Computed values

La₆Cu₃Zn₁₁InGa₉ in P2 | DFT-LDA (remark: doubtful: the average over energy may be far from the value at the Fermi level itself, and can even change the other way) | density of states within about 0.4 eV of the Fermi level: 0.416 states/eV per atom
Sr4Se3Te in Pmmm | GGA-PBEsol | bulk modulus: 42 GPa
Ca3Mg3In2 in P-62m | r²SCAN | lattice constant a: 7.997 Å | lattice constant c: 4.256 Å | density: 2.978 g/cm³ | mean distance to the nearest neighbour: 3.169 Å | shortest distance between two atoms: 3.131 Å
Zr₃S₅Te in P31m, 2D form, 1 ML | MGGAC | electron affinity: 5.27 eV
CsAgBr₂ (001) surface in P4/nmm, 10.1 Å slab | HSE | mean distance to the nearest neighbour: 2.989 Å | distance between the film's outermost nuclei: 7.355 Å | shortest distance between two atoms: 2.627 Å
Cr3Se4 in P-1, Ti substituting for Cr (site 1 of 2), 1 in 12 | vdW-DF | density of states within about 0.4 eV of the Fermi level: 0.458 states/eV per atom | spin polarisation near the Fermi level: -11.30 % | net spin moment of the cell: 2.384 μB | largest spin moment on one atom: 3.549 μB
Ba₂GeBi₂ (010) surface in C2/m, 4.6 Å slab | GGA-PBEsol | work function: 3.00 eV
YbCu4Cd in F-43m, neutral H interstitial, 24-atom cell, from the pure elements | DFT-LDA (remark: doubtful: it includes the strain energy of another functional's geometry) | formation energy: -0.18 eV
Mn₂CoRh₅Al₈ in I4/mmm | GGA-PBEsol | density: 7.332 g/cm³ | mean distance to the nearest neighbour: 2.538 Å | lattice constant a: 4.140 Å | lattice constant c: 23.76 Å | mean distance from Co to its 8 nearest neighbours: 2.526 Å | mean distance from Rh to its 8 nearest neighbours: 2.556 Å
Ni5Cu7 in P3m1 | HSE | density of states within about 0.4 eV of the Fermi level: 0.269 states/eV per atom | spin polarisation near the Fermi level: -17.36 % | largest spin moment on one atom: 1.081 μB
YNiCuZn (112̄0) surface in R3m, 8.3 Å slab | DFT-LDA | work function: 4.25 eV
ZrTiAg, (100)-cut slab, about 9 Å thick, with mercury in place of the outermost silver | r²SCAN | density of states within about 0.2 eV of the Fermi level: 0.878 states/eV per atom | spin polarisation near the Fermi level: 10.20 % | largest spin moment on one atom: 1.470 μB
NiTe (112̄0) surface in R3m, 5.2 Å slab | HSE | calculated band gap: 0.00 eV
RbCl₂ in P1̄ | evGW0@r2SCAN | calculated band gap: 5.74 eV
wolframite InTaO₄ in P2/c, substitutional Ca impurity at the In site, 1 out of 4 | GGA-PBEsol | net spin moment of the cell: 0.999 μB | largest spin moment on one atom: 0.102 μB
HfGaAl in P4/nmm | r²SCAN | formation energy: -0.45 eV/atom
CuO in P4₂/mmc | r²SCAN | density of states within about 0.4 eV of the Fermi level: 0.567 states/eV per atom
Rb₂MnF₅ in P4/mmm, neutral Mn vacancy defect, 32-atom simulation cell | RS-DDH | calculated widest gap near the Fermi level: 2.676 eV | calculated gap between filled and empty levels: 1.546 eV | net spin moment of the cell: 1 μB | largest spin moment on one atom: 3.451 μB
PdCr₂Te₄ in I4₁/amd, substitutional Pb impurity at the Cr site, 1 out of 8 | GGA-PBEsol | lattice constant c: 11.08 Å | mean distance from the doped site to its 6 nearest neighbours: 3.038 Å | change in volume per atom: 2.659 %
ScPd₂Ni in P4/mmm, neutral Pd vacancy defect, pure-element reservoirs, 32-atom supercell | GGA-PBEsol | formation energy: 2.02 eV
CaBe2Ge2-type ThCo₂P₂ (100) surface, 6.0 Å slab | GGA-PBEsol | work function: 3.87 eV
Ga₃AlN₂As₂ (010) surface in Cm, 5.3 Å slab | r²SCAN | mean distance to the nearest neighbour: 2.020 Å | distance between the film's outermost nuclei: 4.522 Å | shortest distance between two atoms: 1.823 Å
In₇NP₆ in Imm2, neutral P vacancy defect (site 3 of 3), pure-element reservoirs, 28-atom supercell | GGA-PBEsol | formation energy: 2.02 eV
Ba4SiGe in R-3m, (11-20) surface, 13.9 Å film | HISS+SOC | electron affinity: 2.36 eV
CSi7 in C2/m, (100) surface, 11.2 Å film | vdW-DF-cx (remark: doubtful: it includes the strain energy of another functional's geometry) | surface energy: -0.38 J/m2
ordered Zr₀.₂₅Ti₀.₇₅N (100) surface in I4/mmm, 6.5 Å slab | HSE | calculated band gap: 0.00 eV
Cd₅HgSe₃Te₃ in P3m1, neutral Se vacancy defect (site 2 of 3), pure-element reservoirs, 36-atom supercell | MACE-MPA-0 (machine-learned potential) | formation energy: 2.81 eV
ZrGeSeTe₃ in Cmc2₁, 2D form, thickness of 2 layers | PET-MAD-S 1.6+D3(BJ) (machine-learned potential) | cleavage energy: 0.37 J/m2
Ti4WCo3 in P4/mmm | EAM (force field) (remark: without LO-TO splitting) | highest zone-center phonon: 267 cm-1
Ga2AlB3As6 in P1, P substituting for As (site 5 of 6), 1 in 24 | r2SCAN+D3(BJ)+SOC (remark: doubtful: it includes the strain energy of another functional's geometry) | substitution energy: -0.34 eV
Cd2OS in Pnma, Zn substituting for Cd (4-fold site), 1 in 16 | DFT-LDA (remark: doubtful: it includes the strain energy of another functional's geometry) | substitution energy: -0.84 eV
UHg₂ (112̄0) surface in P6/mmm, 12.7 Å slab | DFT-LDA (remark: doubtful: it includes the strain energy of another functional's geometry) | surface energy: 1.21 J/m2